Computed values

formula & symmetry & case & method & remark & result \\
\hline
(0 0 1)-oriented orthorhombic Sc$_{3}$Se surface & Cmcm, orthorhombic & 12.7 Å slab & vdW-DF3-opt2 & doubtful: it includes the strain energy of another functional's geometry & surface energy 1.57 J/m2 \\
(0 1 0)-oriented monoclinic YAgSnTe$_{3}$ surface & P2$_{1}$/m, monoclinic & 8.5 Å slab & HISS+SOC & - & electron affinity 4.15 eV \\
(0 0 1)-oriented triclinic CuTa$_{2}$O$_{6}$ surface & P$\bar{1}$, triclinic & 5.9 Å slab & HSE12s & not the ground state; doubtful: it includes the strain energy of another functional's geometry & surface energy 1.38 J/m2 \\
(11$\bar{2}$0)-oriented trigonal InSnSb surface & P3m1, trigonal & 6.4 Å slab & DFT-PBEsol & - & work function 3.97 eV \\
cubic Cs$_{2}$MgFeC$_{6}$N$_{6}$ & Fm$\bar{3}$m, cubic & neutral carbon vacancy, 32-atom supercell, referenced to the pure elements & DFT (r2SCAN) & doubtful: it includes the strain energy of another functional's geometry & defect formation energy 3.26 eV \\
orthorhombic Cu$_{2}$ZnSiS$_{2}$Te$_{2}$ & Fmm2, orthorhombic & chlorine substitutional on sulfur, 1/8 substitution & DFT-PBEsol & doubtful & net spin moment of the cell 0.323 μB; largest spin moment on one atom 0.034 μB \\
W$_{2}$C & - & slab model of the (11$\bar{2}$0) surface, thickness ≈ 10 Å, Nb substituted for the outermost W & DFT (r2SCAN) & - & calculated band gap 0.00 eV \\
rhombohedral RaB$_{2}$SnO$_{6}$ & R$\bar{3}$, rhombohedral & phosphorus substitutional on oxygen, 1/18 substitution & DD-r2SCANH & - & calculated widest gap near the Fermi level 4.181 eV; calculated gap between filled and empty levels 4.181 eV; net spin moment of the cell 1 μB; largest spin moment on one atom 0.324 μB \\
monoclinic FeCoNiAu$_{3}$ & Pm, monoclinic & - & DFT (r2SCAN) & - & volume 14.5 Å³/atom \\
KBiS2 & P-3m1 & (10-10) surface, 14.0 Å film & TPSS & - & electron affinity 3.40 eV \\
(1 1 0)-oriented tetragonal La$_{3}$ZnIn$_{2}$ surface & P4/mmm, tetragonal & 5.3 Å slab & BLYP & - & calculated band gap 0.00 eV \\
(10$\bar{1}$0)-oriented hexagonal Mg$_{2}$Ge surface & P$\bar{6}$2m, hexagonal & 6.2 Å slab & rVV10 & - & work function 4.04 eV \\
trigonal ordered Mg$_{0.5}$Cd$_{0.5}$S & P3m1, trigonal & indium substitutional on cadmium (site 2 of 3), 1/9 substitution & DFT (r2SCAN) & - & lattice constant a 4.101 Å; lattice constant c 20.00 Å; mean distance from the doped site to its 4 nearest neighbours 2.590 Å; change in volume per atom 1.002 % \\
(11$\bar{2}$0)-oriented rhombohedral CrWN$_{2}$ surface & R3m, rhombohedral & 8.5 Å slab & DFT-PBEsol & not the ground state; doubtful & density of states within about 0.2 eV of the Fermi level 0.568 states/eV per atom; spin polarisation near the Fermi level -2.66 %; largest spin moment on one atom 1.875 μB \\
(0 1 0)-oriented monoclinic ordered In$_{0.5}$Ga$_{1.5}$NAs surface & Cm, monoclinic & 3.6 Å slab & DFT-PBEsol & - & calculated band gap 1.72 eV \\
rhombohedral LaIr$_{2}$CoAl$_{4}$ & R$\bar{3}$m, rhombohedral & - & r2SCAN+SOC & - & density of states within about 0.4 eV of the Fermi level 0.404 states/eV per atom \\
NaAg3S2 & Fd-3m & neutral Ag vacancy, 24-atom cell, from the pure elements & DFT-PBEsol & - & defect formation energy 0.53 eV \\
In3GaAsSb3 & R3m & (11-20) surface, 8.9 Å film & DFT (r2SCAN) & - & surface energy 0.45 J/m2 \\
monoclinic ordered BeZn$_{0.5}$Hg$_{0.5}$S$_{2}$ & Pm, monoclinic & - & DFT-PBEsol & - & volume 17.7 Å³/atom \\
(1 0 0)-oriented monoclinic InAl$_{5}$As$_{6}$ surface & C2, monoclinic & 18.3 Å slab & DFT (r2SCAN) & - & surface energy 0.84 J/m2 \\
Sc6Ag5Sn & - & (001) film, about 7 Å thick ({110} on the underlying cubic axes), with Cd for the outermost Ag & WC & - & work function 3.47 eV \\
trigonal ordered In$_{0.5}$Ga$_{0.5}$P$_{0.5}$Sb$_{0.5}$ & P3m1, trigonal & selenium substitutional on antimony, 1/9 substitution & AM05 & - & calculated gap between filled and empty levels 0.000 eV \\
(0 0 1)-oriented orthorhombic CaNbO$_{3}$ surface & Pnma, orthorhombic & 10.9 Å slab & DFT-PBEsol & - & surface energy 1.34 J/m2 \\
monoclinic RuCo$_{2}$Ni$_{3}$Al$_{6}$ & P2/m, monoclinic & - & BLYP & - & net moment 0.05 μB/atom \\
(1 0 0)-oriented monoclinic LaBS$_{3}$ surface & P2$_{1}$/m, monoclinic & 15.1 Å slab & DFT (r2SCAN) & - & surface energy 0.26 J/m2 \\
rhombohedral SrAu$_{2}$In & R$\bar{3}$m, rhombohedral & lead substitutional on indium, 1/8 substitution & hybrid DFT (HSE06) & - & substitution energy 0.56 eV \\
Hf3TaNi2 & Fmm2 & neutral Ni-on-Hf antisite (next to 7 Hf, 4 Ni and 4 Ta), 36-atom cell & DFT-PBEsol & - & density of states within about 0.4 eV of the Fermi level 0.980 states/eV per atom \\
monoclinic BaTiO$_{3}$ & Pm, monoclinic & neutral oxygen vacancy (next to 2 Ti), supercell of 30 atoms & WC & doubtful: the moment doesn't fit the electron count, so bands are partly filled on this k-mesh & net spin moment of the cell 1.471 μB; largest spin moment on one atom 0.355 μB \\
Pb4Sn4S2Te5Se & P2/m & - & DFT (r2SCAN) & - & energy of mixing from Pb2Sn2SSe3 and Pb2Sn2STe3 in the R-3m structure 6.677 meV/atom \\
tetragonal NbAu$_{2}$ & I4/mmm, tetragonal & - & PET-OMat-S (machine-learned potential) & - & energy of formation -0.14 eV/atom \\
AlB2-type ScB$_{2}$ & - & manganese substitutional on scandium, 1/8 substitution & DFT (r2SCAN) & - & density of states within about 0.4 eV of the Fermi level 0.275 states/eV per atom; spin polarisation near the Fermi level -0.51 % \\
InAuCuBi & P3m1 & - & DFT-PBEsol & - & bulk modulus 87 GPa \\